DFT results

| formula | system | functional | Bader charge of the Al atom [e] | total Bader charge of the ligands [e] | outward displacement of the Al atom [Å] | length of the Al atom's shortest bond to the surface [Å] | number of the Al atom's remaining bonds to the surface |
|---|---|---|---|---|---|---|---|
| α-AlF3(01-12), 5c site | top Al atom (originally bonded to 5 F) carrying 1 NH2 (the surface has 1 F fewer), 1.92 nm² cell | r²SCAN+rVV10 | 2.62 | -0.77 | 0.04 | 1.74 | 4 |